Calculated properties

Q: What does DFT-LDA give for enargite-type Cu3PSe4?
A: The theoretical ε(lowest unoccupied) − ε(highest occupied) is 0.093 eV.